With r2SCAN+rVV10 with HSE06 band edges, we obtain for a sulfur-on-tungsten antisite in hexagonal WMoS4 [P-6m2, no. 187] (in the growth that favours it most) a defect formation enthalpy with the Fermi energy at midgap of 3.42 eV.

Calculations on a lithium-on-cadmium substitution in tetragonal Cd3BeS4 [I-42m, no. 121] (site 2a at 0 0 0, in the growth that favours it most) with r2SCAN with HSE06 band edges yield a defect formation enthalpy with the Fermi energy at midgap of 0.15 eV.

With r2SCAN+rVV10 with HSE06 band edges, we obtain for a sulfur vacancy defect in rhombohedral Bi4Te3S3 [R3m, no. 160] (site 3a at 0 0 0.69, in the growth that favours it most) (remark: further charges may be stable) a defect formation enthalpy with the Fermi energy at midgap of 0.45 eV.

With r2SCAN with HSE06 band edges, we obtain for Si on Sb's site in Ca2ScSbO6 [P21/c] (in the growth that favours it most) (remark: further charges may be stable) a defect formation enthalpy with the Fermi energy at midgap of 1.49 eV.

With r2SCAN+rVV10 with HSE06 band edges, we obtain for a nitrogen-on-selenium substitution in orthorhombic RbAgSe4 [P212121, no. 19] (site 4a at 0.14 0.36 0.82, in the growth that favours it most) a defect formation enthalpy with the Fermi energy at midgap of 3.27 eV.

Calculations on a nitrogen-on-sulfur substitution in monoclinic KSnPS4 [P21/c, no. 14] (site 4e at 0.13 0.08 0.93, in the growth that favours it most) with r2SCAN with HSE06 band edges yield a defect formation enthalpy with the Fermi energy at midgap of 1.50 eV.

Calculations on a nitrogen-on-tin substitution in orthorhombic Ba2Sn [Pnma, no. 62] (in the growth that favours it most) with r2SCAN with HSE06 band edges yield a defect formation enthalpy with the Fermi energy at midgap of 1.06 eV.

Calculations on interstitial H in LaSbS2Br2 [P21/c] (in the growth that favours it most) with r2SCAN+rVV10 with HSE06 band edges yield a defect formation enthalpy with the Fermi energy at midgap of 1.27 eV.

With r2SCAN with HSE06 band edges, we obtain for a phosphorus vacancy defect in monoclinic Na2Ge3P3 [C2/m, no. 12] (site 4i at 0.25 0 0.8, in the growth that favours it most) a defect formation enthalpy with the Fermi energy at midgap of 1.50 eV.

Calculations on an indium-on-zinc substitution in hexagonal La3ZnAlS7 [P63, no. 173] (in the growth that favours it most) with r2SCAN with HSE06 band edges (remark: further charges may be stable) yield a defect formation enthalpy with the Fermi energy at midgap of 0.54 eV.

With r2SCAN with HSE06 band edges, we obtain for Co on Ga's site in chalcopyrite AgGaS2 [I-42d] (in the growth that favours it most) a defect formation enthalpy with the Fermi energy at midgap of 0.43 eV.

With r2SCAN with HSE06 band edges, we obtain for a fluorine-on-oxygen substitution in rhombohedral Bi6SeO12 [R-3, no. 148] (site 18f at 0.04 0.16 0.89, in equilibrium with the phases into which the crystal would decompose) (remark: further charges may be stable) a defect formation enthalpy with the Fermi energy at midgap of -0.19 eV.

Calculations on interstitial Bi in Bi6HfO8(PO4)2 [C2] (in the growth that favours it most) with r2SCAN with HSE06 band edges yield a defect formation enthalpy with the Fermi energy at midgap of 2.48 eV.

Calculations on a zinc vacancy defect in orthorhombic MgZnO2 [Pmc21, no. 26] (in the growth that favours it most) with r2SCAN with HSE06 band edges (remark: further charges may be stable) yield a defect formation enthalpy with the Fermi energy at midgap of 3.88 eV.

With r2SCAN+rVV10 with HSE06 band edges, we obtain for a magnesium-on-yttrium substitution in rhombohedral RbYS2 [R-3m, no. 166] (in the growth that favours it most) a defect formation enthalpy with the Fermi energy at midgap of 0.42 eV.

With r2SCAN with HSE06 band edges, we obtain for interstitial O in Sr6ZrO8 [Fm-3m] (in the growth that favours it most) a defect formation enthalpy with the Fermi energy at midgap of 1.31 eV.